Computed values

When Al₂As₄In₅N₃ (space group R3m) is calculated with PET-OMAD-S (machine-learned potential), the softest optical mode frequency at q = 0 (negative if unstable) is 25.50 cm-1.